DFT results

According to TM, Sn5Si4C3 (Pm) (on the lattice of Ge5Si4C3) has a DOS within ~0.4 eV of EF of 0.147 states/eV per atom.